DFT results

ZnBeS2 (R3m, No. 160); r2SCAN+rVV10; formation energy: -1.06 eV per atom
NaBiMn2O6 (Ima2, No. 46); DFT (PBE); formation energy: -1.46 eV per atom
Nb2OsB2 (P4/mnc); DFT (PBE); formation energy: -0.62 eV per atom
YAg2BiSe4 (Cmm2, No. 35); r2SCAN+rVV10; formation energy: -0.84 eV per atom
Li2MgCoN2 (I-42d, No. 122); r2SCAN meta-GGA; formation energy: -0.43 eV per atom
TmCoNi2Be2 (Cmmm, No. 65); DFT (PBE); formation energy: -0.43 eV per atom
Ba2ZnAs2 (Ibam, No. 72); r2SCAN+rVV10; formation energy: -1.17 eV per atom
BaGa4 (I4/mmm); r2SCAN meta-GGA; formation energy: -0.51 eV per atom